compound; symmetry; case; theory; remark; result
rhombohedral La3Pd2Ag; R-3c; (11-20) face, film thickness 7.7 Å; r²SCAN; doubtful: the cells may differ in a second way, such as a distortion that only some of them made, so their differences needn't come from the stated change; z_max − z_min of the slab's atomic positions 5.709 Å
orthorhombic FrRb4H5; Immm; (1 0 0) face, film thickness 6.4 Å; HSE; -; "z_max − z_min of the slab's atomic positions 4.520 Å; shortest nearest-neighbor distance 2.881 Å"
hexagonal HfOsAs; P-62m; (10-10) face, film thickness 22.5 Å; GGA-PBEsol; -; "z_max − z_min of the slab's atomic positions 21.20 Å; shortest nearest-neighbor distance 2.436 Å"
monoclinic InHBr; C2/m; (0 0 1) face, film thickness 17.9 Å; GGA-PBEsol; -; "z_max − z_min of the slab's atomic positions 15.93 Å; shortest nearest-neighbor distance 0.763 Å"